{"formula": "MgIrGe", "sg": "P-62m", "xc": "r2SCAN meta-GGA", "nearest neighbours (Ir–Ge) [Å]": 2.50, "nearest neighbours (Mg–Ge) [Å]": 2.71}
{"formula": "CuInHfSe3", "sg": "P21/m", "xc": "r2SCAN meta-GGA", "gap slope with pressure [meV/GPa]": -26.8, "calculated gap slope with log volume [eV]": 0.91, "calculated least direct gap slope with log volume [eV]": 0.66, "hydrostatic bulk modulus [GPa]": 34.0}
{"formula": "CaHfZnSb3", "sg": "P21/m", "xc": "r2SCAN+rVV10", "resistivity times mean free path along worst axis [×10⁻¹⁶ Ω m²]": 67.4}
{"formula": "In8Ga2Bi", "sg": "C2/m", "xc": "r2SCAN meta-GGA", "volume [Å³/atom]": 26}